DFT results

orthorhombic In6PSb5 [No. 21] (+4.5% shear, axes [100] and [010]) was studied in PET-MAD-S 1.6+D3(BJ) (machine-learned potential), where its energy relative to the unstrained cell equals 5.877 meV/atom and its shear stress equals 1.293 GPa.

orthorhombic ordered Rb0.5K0.5AuSe0.5S0.5 [No. 38] was studied in r2SCAN, where its calculated smallest direct gap equals 2.491 eV.

monoclinic ordered CuInTe1.5S0.5 [No. 5] was studied in r2SCAN (remark: without LO-TO splitting), where its top optical phonon equals 276 cm⁻¹.

orthorhombic ordered In0.25Al0.75N [No. 38] was studied in r2SCAN, where its longest distance from N to its first shell of neighbours equals 2.110 Å.

Within HSE03, rhombohedral ordered AlAs0.2Sb0.8 [No. 160] ((0001) biaxial strain, ε = -1.6%) is found to have a calculated smallest direct gap of 0.988 eV.

tetragonal Al4NSb3 [No. 121] (uniaxial [110] strain of +1.5%) was studied in PBEsol, where its volume equals 22.8 Å³ per atom.

hexagonal GST147 [No. 164] (uniaxial [1-100] strain of +2.4%) was studied in r²SCAN+rVV10, where its mean transverse strain equals -0.761 %.

trigonal ordered GaP0.5As0.5 [No. 156] ((0001) biaxial strain, ε = -0.5%) was studied in vdW-DF2, where its energy relative to the unstrained cell equals 0.537 meV/atom and its mean in-plane stress, positive in tension equals -0.725 GPa.